{"compound": "calcite calcium carbonate", "space_group": "R3̄c, No. 167", "method": "LDA", "calculated energy band gap [eV]": 5.01}
{"compound": "zinc phosphorus trisulfide", "space_group": "C2/m, No. 12", "observed": "optical gap 3.4 eV", "method": "r²SCANh", "calculated energy band gap [eV]": 3.17}
{"compound": "palladium(II) selenide", "space_group": "P4₂/mbc, No. 135", "system": "geometry optimized with r2SCAN", "observed": "PdSe (P42/m): band gap 0.2 eV (thermal gap)", "method": "HSE06", "calculated energy band gap [eV]": 0.92}
{"compound": "KAg₂SbS₃", "space_group": "P1̄, No. 2", "method": "B3LYP", "calculated energy band gap [eV]": 3.07}